First-principles data

compound & symmetry & system & method & remark & result & lab value \\
\hline
Co3O2F4 & P21 & - & r2SCAN meta-GGA & - & E_f -1.86 eV atom⁻¹ & - \\
Cd3BeTe4 & Cmc21, No. 36 & - & a photovoltaic cell's simulation (drift-diffusion, with HSE06's gap and AMSET on r2SCAN's bands) & - & power conversion efficiency under lamp illumination 28.7 %; fill factor under lamp illumination 78 %; Isc per watt of incident lamp light 419 mA/W; PV cell open circuit voltage under lamp irradiation 0.87 V & - \\
Fr5Sr3PtBi3 & Pmn21, No. 31 & - & r2SCAN+rVV10 & - & mean atomic volume 45.2 Å³/atom & - \\
LiOH·H2O & C2/m, No. 12 & - & r2SCAN+rVV10 & - & shear modulus G 17 GPa; Young's modulus (Y) 45 GPa & - \\
ZrMo2O5 & Cmcm, No. 63 & - & r2SCAN meta-GGA & - & E_f -2.38 eV atom⁻¹ & - \\
Mn6As2Te3 (001) & Cmme, No. 67 & - & r2SCAN+rVV10 & may be polar & surface energy 0.61 J/m^2 & - \\
HfNiAs2 & R-3m, No. 166 & - & r2SCAN+rVV10 & - & volumetric mass density 9.64 g/cm^3; ΔE vs. competing phases 31 meV/atom; E_coh 5.17 eV atom⁻¹; electronic density of states at the Fermi level N(EF) 0.46 per eV per atom & - \\
Zn3NiTe5 & P1, No. 1 & - & r2SCAN+rVV10 & - & maximum local magnetic moment 0.58 Bohr magnetons; Js 0.00 T; abs((N_↑ − N_↓)/(N_↑ + N_↓)) at EF 0.00 %; FM stabilisation energy against the most favourable competing order -14 meV per magnetic atom & - \\
Cs2HgS2 & Cmmm & - & r2SCAN+rVV10 & - & calculated band gap 2.30 eV & - \\
Gd4MgMnCr2O12 & P-1, No. 2 & - & r2SCAN+U & - & shear modulus G 99 GPa; Young's modulus (Y) 253 GPa & - \\
Cu2TiSeO6 & P6322, No. 182 & - & r2SCAN+rVV10 & - & magnetic moment 0.00 μB per atom & - \\
CuV8O20 & P-1, No. 2 & - & r2SCAN meta-GGA & - & E_f -2.38 eV atom⁻¹ & - \\
MnRhIr & P4/mmm & - & r2SCAN meta-GGA & - & E_f -0.30 eV atom⁻¹ & - \\
Na4PbO4 (110) & Cmcm, No. 63 & - & r2SCAN meta-GGA & - & surface energy 0.47 J/m^2 & - \\
NiSc2Se5 & P-3m1, No. 164 & - & r2SCAN+rVV10 & - & mean atomic volume 22.4 Å³/atom & - \\
YNiZn4 & P-6m2 & - & r2SCAN meta-GGA & - & incompressibility 100 GPa & - \\
NbV2Pd9 & I4/mmm & double counting: fixed, bands: r2scan, kelvin: 600 & r2SCAN+DMFT at 600 K with a fixed double counting, paramagnetic & - & Eg (DMFT, paramagnetic) 0.0 eV; maximum persistent local moment μ_loc (one Cartesian component, paramagnetic DMFT) 1.18 Bohr magnetons; max. local √⟨m_z²⟩ (DMFT) 2.24 Bohr magnetons & - \\
CoBe3 & Fm-3m, No. 225 & - & r2SCAN meta-GGA & - & incompressibility 155 GPa & - \\
Mg3VO4 & P2/c, No. 13 & - & r2SCAN meta-GGA & - & E_f -2.79 eV atom⁻¹ & - \\
famatinite-type Ga3AlAs4 & - & - & HSE06 hybrid DFT & - & calculated band gap 1.70 eV & Ga0.75Al0.25As (alloy, F-43m): band gap = 1.81 eV (film, 300 K, direct, reflectivity) \\
LiAg2VO4 & I4/mmm, No. 139 & - & r2SCAN meta-GGA & - & volumetric mass density 4.95 g/cm^3; ΔE vs. competing phases 155 meV/atom; E_coh 4.46 eV atom⁻¹; electronic density of states at the Fermi level N(EF) 0.12 per eV per atom & - \\
Fe6NiRh4Ga & I-4m2 & - & PBEsol+DMFT at 600 K with a fixed double counting, paramagnetic & - & Eg (DMFT, paramagnetic) 0.0 eV; max. local √⟨m_z²⟩ (DMFT) 2.95 Bohr magnetons; maximum persistent local moment μ_loc (one Cartesian component, paramagnetic DMFT) 2.79 Bohr magnetons & - \\
SrIr5Ge3 & P4/nmm, No. 129 & - & r2SCAN meta-GGA & - & E_f -0.31 eV atom⁻¹ & - \\
Mo5O14Cl2 & Cm, No. 8 & - & r2SCAN+rVV10 & - & magnetic moment 0.00 μB per atom & - \\